[PBEsol ΔSCF on r2SCAN geometries] sandwich of non-crystalline HfO2 between TaN(001) slabs (oxygen content raised by 4.8 atoms per nm²), N atom (bonded to 5 Ta at 2.18 to 2.25 Å and 1 Hf at 2.49 Å; in the electrode's outer plane) in a stack (remark: atoms' shifts narrowly missed their lab check; one small model of the interface; the stack has a lower, rebuilt form): core-level N 1s binding energy (from the Fermi level, calibrated to one measured line) = 397.94 eV, core-level N 1s binding-energy shift (relative to the mean line inside the electrode) = -0.36 eV, initial-state part of the N 1s shift (relative to the mean line inside the electrode) = -0.33 eV, final-state (screening) part of the N 1s shift (relative to the mean line inside the electrode) = -0.03 eV
[r2SCAN] polar orthorhombic (Pca21) HfO2, (001) film at -3% biaxial strain, single domain, axis 1 the long one and 3 along the polarization as counted from fluorite (remark: not checked against measurements): elastic constant C11 = 504 GPa, elastic constant C22 = 430 GPa, elastic constant C33 = 458 GPa, elastic constant C23 = 169 GPa, elastic constant C13 = 155 GPa, elastic constant C12 = 226 GPa
[HSE06] 2H-tungsten disulfide (P63/mmc, no. 194), Br replacing S (Br(S)) (remark: this method missed its lab check on levels): zero phonon line (hole capture at charge 0) = 1.09 eV, relaxation energy (hole capture at charge 0) = 0.28 eV, mean phonon energy (hole capture at charge 0) = 21 meV, lower bound on the Huang Rhys factor (hole capture at charge 0) = 13.2, classical barrier to nonradiative capture (hole capture at charge 0) = 0.59 eV, emission peak if radiative (hole capture at charge 0) = 0.81 eV
[HSE06] 3R-MoS2 (R3m), Zn on Mo's site (remark: a charge may not be stable): lowest stable charge = -3 e
[ωB97M(2)//PBE0-D3(BJ)] gas-phase reaction TiCl3(NSi2H6) → TiCl3 + NSi2H6, NSi2H6: disilylamido (remark: not checked against measurements): bond dissociation enthalpy at 298 K = 379.7 kJ/mol
[CCSD(T)//ωB97X-D3(BJ)] gas-phase dissociative ionization e⁻ + BF3(OMe2) → BF2(OMe2)⁺ + F + 2 e⁻ (remark: not checked against measurements): thermochemical threshold energy at 0 K = 12.38 eV
[r2SCAN with a full core hole] amorphous In2O3, O atom (of a hydroxyl; neighbours In at 2.19 Å (which has 5 O), In at 2.25 Å (5 O), In at 2.54 Å (6 O); H at 0.978 Å; 0.98 Å from the defect) at interstitial H (charge +1; as a hydroxyl; nearest metals In at 2.6 Å, In at 2.6 Å, In at 2.6 Å, In at 3.1 Å and In at 3.5 Å) (remark: such values missed their lab check; a learned potential made the glass): shift of the onset of the O K-edge absorption (relative to the same atom without the defect) = 2.26 eV, shift of the centroid of the O K-edge absorption (relative to the same atom without the defect) = 0.83 eV
[PBEsol + non-self-consistent spin-orbit coupling on rescaled r2SCAN geometries] cubic iridium (Fm-3m, no. 225), freestanding 1.11-nm-thick (111)-oriented thin film, 5 atomic layers: density of states at the Fermi level = 1.19 states/(eV atom)
[RPBE on rescaled r2SCAN geometries] cubic intermetallic IrAl (Pm-3m, no. 221), P interstitial (P(i)), most stable site, P next to 2 Al and 4 Ir, P taken from PH3 with release of H2 (remark: not checked against measurements; the real crystal is probably full of vacancies, unlike this ideal one; the small cell strains the interstitial, raising its energy): solution energy (without zero-point energy) = 6.15 eV, solution energy (with zero-point energy from r2SCAN) = 6.01 eV
[r2SCAN] amorphous form of InGaZnO4, Zn atom (bonded to 4 O; 3.83 Å from the defect) at interstitial H (charge +1; as a hydroxyl; nearest metals Zn at 2.3 Å, Ga at 2.5 Å, Zn at 2.6 Å, Ga at 2.7 Å and Zn at 3.4 Å) (remark: such values missed their lab check; a learned potential made the glass): quadrupole coupling C_Q of ⁶⁷Zn = 30.1 MHz, field-gradient asymmetry η = 0.55
[a collision-limit estimate on ωB97M(2)//PBE0-D3(BJ)] gas-phase reaction MoCpEt(CO)3 → MoCpEt(CO)2 + CO (remark: not checked against measurements): log10 of an upper bound on the high-pressure rate constant in s⁻¹ (200 °C) = 7.7, log10 of an upper bound on the high-pressure rate constant in s⁻¹ (300 °C) = 9.5, log10 of an upper bound on the high-pressure rate constant in s⁻¹ (400 °C) = 10.7
[r2SCAN+rVV10//rev-vdW-DF2] the reaction SiHCl3(g) → 1/4 Si(s) + 3/4 SiCl4(g) + 1/2 H2(g) (remark: not checked against measurements): electronic reaction energy = 0.00 eV, reaction free energy with each gas at 1 bar (200 °C) = -0.07 eV, reaction free energy with each gas at 1 bar (300 °C) = -0.08 eV, reaction free energy with each gas at 1 bar (400 °C) = -0.09 eV
[r2SCAN] interstitial H in amorphous In-Zn-O with an In/Zn atomic ratio of 1/2, charge +1, as a hydroxyl whose O is bonded to Zn at 2.07 Å, In at 2.16 Å, In at 2.20 Å, with the next O 2.45 Å from H (remark: a learned potential made the glass; this method's wavenumbers just missed their lab check): harmonic O-H stretch wavenumber = 3724 cm-1, O-H bond length = 0.966 Å, Bader charge of H = 0.56 e
[PBE0-D3(BJ)/SMD//B3LYP-D4] HF2⁻-mediated Si–N bond breaking in the Si(NH2)3-NHSiH3 cluster model of silicon nitride in water, 3 further explicit waters, etchant at 1 mol/L, an alternative to the lowest path found, associative path (remark: this method missed its lab check; ωB97M-V's Si-N barriers are far below those from measured etch rates): Gibbs energy barrier at 25 °C (largest rise from the reactants or any minimum reached first) = 67.6 kJ/mol
[PBEsol on r2SCAN+rVV10 geometries] rocksalt MgO/CaO (110) superlattice, 2 and 2 cation planes in turn, stress-free, space group Pmmn, pseudocubic axes a ≤ b (remark: not checked against measurements): mean Born effective charge of O along a = -2.19 e, mean Born effective charge of O along b = -2.19 e, mean Born effective charge of O along c = -2.23 e
[RPBE] C3≡Si• dangling bond near the Al2O3/4H-SiC(0001) interface, 0.9 Å into the 4H-SiC from interface 1, the Si face, (0001), of 4H-SiC against Al2O3, total charge 0, reaction: Si• + H2 → Si-H + H (remark: one path at one site in one model; the end was held apart, and is no minimum; the H2 is bound to the site; the same calculation in HSE06 missed its lab check): energy of the final state relative to the neutral dangling bond alone and H2 in the gas = 1.56 eV
[scalar-relativistic CCSD(T)] pair of neutral V and Kr atoms in vacuum, lowest electronic state found, relative to the separate atoms (remark: not checked against measurements): interaction energy (2.8 Å apart) = 0.316 eV, interaction energy (3 Å apart) = 0.221 eV
[r2SCAN + Boltzmann transport] cubic intermetallic LiRhAl2 (Fm-3m, no. 225) (remark: this method missed its lab check): electron mean free path at 295 K, as ρλ over the phonon-limited resistivity = 9.77 nm, current-weighted electron mean free path at 295 K = 10.6 nm
[transition-state theory with Eckart tunneling on ωB97M-V//ωB97X-D3(BJ)] the gas-phase ligand exchange MoOCl4 + AlH(CH3)2 → MoH(O)Cl3 + Al(CH3)2Cl (remark: not checked against measurements; in ωB97M-V at 300 °C it's limited by collisions, so only an upper bound; a lower saddle may exist; overstated, as the saddle lies below the reactants): log10 of the reaction probability per collision (100 °C, high-pressure limit) = 0.0, log10 of the reaction probability per collision (200 °C, high-pressure limit) = 0.0, log10 of the reaction probability per collision (300 °C, high-pressure limit) = 0.0, log10 of the reaction probability per collision (400 °C, high-pressure limit) = 0.0
[transition-state theory on optB88-vdW//r2SCAN+rVV10 (no better than guessing on published processes)] bare Ru(0001) versus amorphous HfO2 with 6.7 OH per nm², initial uptake of tetrakis(dimethylamido)hafnium after the inhibitor (dimethylamino)trimethylsilane (100 Pa; a full layer wherever it stays), precursor at 10 Pa (remark: r2SCAN+rVV10 missed its lab check on sticking probabilities; first steps on ideal surfaces, not a film's selectivity; one patch of a glass that a learned potential made; the limits are for a further step that takes 1 s or no time; this approach missed its lab check on selectivity; uptake on HfO2 is rough; uptake on Ru(0001) may be too high): lower limit of log10 of the uptake rate on Ru(0001) over that on HfO2 (150 °C) = -11.8, lower limit of log10 of the uptake rate on Ru(0001) over that on HfO2 (250 °C) = -9.5, upper limit of log10 of the uptake rate on Ru(0001) over that on HfO2 (150 °C) = 1.1, upper limit of log10 of the uptake rate on Ru(0001) over that on HfO2 (250 °C) = 0.8
[RPBE on rescaled r2SCAN geometries] cubic rhodium silicide (P213, no. 198), unsupported nanowire of diameter 0.64 nm with its axis along [111], made, 20 atoms per repeat, as Rh10Si10 (remark: not checked against measurements): excess energy over the bulk crystal (0 K) = 0.941 eV/atom, excess energy per nominal surface area (0 K) = 1.82 J/m²
[r2SCAN-D4/SMD//B3LYP-D4] cleavage of the Si–Si bond in the Si cluster model Si(SiH3)F2-SiH3 by NH3 in water, 3 further explicit waters, etchant at 1 mol/L, associative path (remark: this method missed its lab check): Gibbs energy barrier at 25 °C (largest rise from the reactants or any minimum reached first, even off the path) = 105.5 kJ/mol, log10 of the Eyring rate per bond in s⁻¹ (25 °C, 1 mol/L of etchant) = -5.7
[HSE06] free-standing puckered monolayer SnS with two neighboring sulfur vacancies in the same atomic plane (remark: the same atoms are lower as another defect; such sites, shapes and spins missed their lab check): net spin moment (charge +2) = 0.0 μB, net spin moment (charge +1) = 1 μB, net spin moment (charge 0) = 0.0 μB, net spin moment (charge -1) = 1 μB, net spin moment (charge -2) = 0.0 μB
[ωB97M-V//ωB97X-D3(BJ)] gas-phase elimination of an atomic bromine anion from YBr2(NH2)⁻ to leave YBr(NH2) (remark: not checked against measurements): dissociation energy at 0 K = 2.53 eV
[r2SCAN+rVV10 on rescaled r2SCAN geometries] cubic trinickel aluminide (Pm-3m, no. 221), Cl interstitial (Cl(i)), most stable site, Cl taken from Cl2 gas (remark: not checked against measurements; run without spin, though r2SCAN would give the crystal moments; the small cell strains the interstitial, raising its energy): solution energy (without zero-point energy) = 4.00 eV, solution energy (with zero-point energy from r2SCAN) = 4.06 eV
[PBE0-D3(BJ)] gaseous SBr: S-Br distance (centre to ligand) = 2.119 Å, intrinsic atomic orbital charge on the central S = -0.05 e, Bader charge on the central S = 0.03 e
[transition-state theory on r2SCAN+rVV10] a single Cu adatom on W(110), with half a layer of O in threefold hollows (2×1) (remark: this method missed its lab check on barriers): rate per path of hopping in the easiest direction (25 °C) = 670000 s⁻¹, rate per path of hopping in the easiest direction (100 °C) = 1.4e+07 s⁻¹, rate per path of hopping in the easiest direction (250 °C) = 4.3e+08 s⁻¹, rate per path of hopping in the easiest direction (400 °C) = 2.9e+09 s⁻¹
[LAK ΔSCF on r2SCAN geometries] amorphous indium-gallium oxide (1:1 In:Ga), O atom (neighbours Ga at 1.81 Å (which has 5 O), In at 2.06 Å (5 O), In at 2.10 Å (5 O); 2.47 Å from the defect) at interstitial H (charge -1; as H on metal; nearest metals Ga at 1.7 Å, In at 2.0 Å, Ga at 3.3 Å, In at 3.3 Å and In at 3.4 Å) (remark: not checked against measurements; a learned potential made the glass; usually not the lowest form at this charge; without the cell's charged background, about 0.2 eV higher per unit of positive charge): core-level O 1s binding-energy shift (relative to its element's mean in the defect-free film) = -0.70 eV
[PBEsol + Landauer transport] W at the Σ5 (310)[001] symmetric tilt grain boundary of Cu (fcc), substituting for Cu, 4.95 solute atoms per nm² (remark: the same calculation in r2SCAN missed its lab check on pure metals' clean boundaries; may not be converged): specific resistance added to the clean boundary's = 0.804 fΩ m², specific resistance = 0.955 fΩ m², mean electron reflection probability = 52.3 %, Landauer conductance per area = 0.5476 ×10¹⁵ S/m²
[PBEsol] a 3-atom Pd cluster on bare θ-TaN(0001), ending in Ta, lowest form found, unreacted with the surface (remark: the same calculation in r2SCAN+rVV10 missed its lab check): binding energy per atom against isolated adatoms (positive if bound) = 0.04 eV, energy to detach one atom as an isolated adatom = 0.11 eV, energy per atom relative to the bulk metal = -1.01 eV, binding energy per atom against free atoms (positive if bound) = 5.45 eV
[r2SCAN+rVV10] free-standing (110) film of 5 cation layers cut from zinc blende (F-43m) GaN, indexed on a 4.5 × 4.5 × 4.5 Å cell, bare (remark: not checked against measurements; the k-mesh can miss a band edge): electron affinity (from the bulk band edge, mean of both faces) = 4.15 eV
[ωB97M-V//r2SCAN+rVV10] hydroxylated monoclinic ZrO2 (-111) surface with a bridging OH density of 4.5 nm⁻², reaction C4H10O3P* + H2 → BuPO3H2 + H* at a full inhibitor layer of butylphosphonic acid (bound by BuPO3H2 + OH* → PC4H10O3* + H2O; 4.5 per nm²), 1.33 nm² cell (remark: r2SCAN+rVV10 missed its lab check on layers' densities and losses; an unconfirmed saddle; the reference surface relaxed to a lower form; the saddle may be that of another motion): activation barrier (from the adsorbed state) = 3.02 eV, transition-state energy (relative to the separated reactants) = 2.94 eV